{"compound": "hydroxyl-covered α-Al2O3(0001) bearing 5.1 bridging and 5.1 terminal OH per nm²", "system": "Cl atom (bonded to Hf; accepting an H bond from O; one of 2 alike) of intact adsorbed HfCl4, surface coverage 0.73 nm⁻²", "method": "r2SCAN+rVV10", "remark": "a bond of the surface opens", "Cl-Hf bond distance [Å]": 2.41, "hydrogen-bond distance to the H of the donor O–H group [Å]": 2.41, "vertical position with respect to the top non-H surface atom prior to adsorption [Å]": 0.9}
{"compound": "amorphous HfO2 with a surface fluorine density of 6.7 nm⁻²", "system": "Cl atom (bonded to Hf, and to Hf of the surface) of intact adsorbed HfCl4, surface coverage 0.84 nm⁻²", "method": "r2SCAN+rVV10", "remark": "one small patch, and a learned potential made the glass; the surface is metastable, as it has a lower form; a bond of the surface opens", "Cl-Hf bond distance [Å]": 2.55, "distance from adsorbate Cl to the bonded surface Hf atom [Å]": 2.67, "vertical position with respect to the top non-H surface atom prior to adsorption [Å]": -0.7}
{"compound": "amorphous InGaZnO4 with 6.9 OH groups/nm²", "system": "Cl atom (in Cl2HHfO; bonded to Hf; accepting an H bond from O; one of 2 alike) of the adsorbed product of the step O-HfCl3* + H2O → O-HfCl2(OH)* + HCl (earlier: HfCl4 binds at O-H and loses Cl as HCl), surface coverage 0.86 nm⁻²", "method": "r2SCAN+rVV10", "remark": "one small patch, and a learned potential made the glass; the surface is metastable, as it has a lower form; the product may have lower forms", "Cl-Hf bond distance [Å]": 2.49, "hydrogen-bond distance to the H of the donor O–H group [Å]": 2.38, "vertical position with respect to the top non-H surface atom prior to adsorption [Å]": 0.6}